Formula	Space group	Theory	B0 [GPa]
tantalum nickel hydride (TaNi4H4)	#87	GGA-PBEsol	201
TaNiPt2 intermetallic	#139	r2SCAN meta-GGA	276
As1 S1 Sc1	#156	r2SCAN meta-GGA	39
ganomalite-type Ca2Pb3Si3O11	-	r²SCAN+rVV10	50
As2 Mg5 Si1	#166	r2SCAN meta-GGA	58
gallium bismuthide	#129	r²SCAN+rVV10	32
TiV2C3	P21/m	GGA-PBEsol	309
ordered KCd0.5Zn0.5P	#51	r²SCAN+rVV10	39
cubic CdO2	Pa-3	GGA-PBEsol	122
YPd intermetallic	#63	r2SCAN meta-GGA	89
Co2Pd3O9	P-1	r2SCAN meta-GGA	207
HfTaWB2	P4/mbm	r2SCAN meta-GGA	261
La4 O4 S3	#38	r2SCAN meta-GGA	85
calcium lanthanum oxide (Ca4LaO5)	#87	r2SCAN meta-GGA	118
sodium silver indium oxide (NaAgIn2O4)	#194	r2SCAN meta-GGA	113
sodium strontium copper antimonide (NaSrCu2Sb2)	#164	r²SCAN+rVV10	43